DFT results

[r²SCAN + SOC] delafossite AgO₂Rh, n-type conduction (remark: The undoped crystal's own electrons and holes change the coefficient by 10 μV/K or more up to 10¹⁹ per cm³ at 900 K, and the second set's often at heavier doping and lower temperature too. Those values hang on the gap, and on giving electrons and holes the same relaxation time. r2SCAN usually makes a gap too narrow. HSE06 gives these bands a gap of 2.12 eV): S (600 K, doping 1e+18 cm⁻³) = -644 μV K⁻¹, S (600 K, doping 1e+19 cm⁻³) = -453 μV K⁻¹, S (600 K, doping 1e+20 cm⁻³) = -260 μV K⁻¹, S (600 K, doping 1e+21 cm⁻³) = -98 μV K⁻¹
[HSE06 + SOC] AsF₄KO (space group P2₁/c, no. 14), p-type carriers (remark: The holes are so heavy that they may hop rather than move in bands, which the calculation assumes): S (900 K, doping 1e+18 cm⁻³) = 853 μV K⁻¹, S (900 K, doping 1e+19 cm⁻³) = 655 μV K⁻¹, S (900 K, doping 1e+20 cm⁻³) = 456 μV K⁻¹, S (900 K, doping 1e+21 cm⁻³) = 259 μV K⁻¹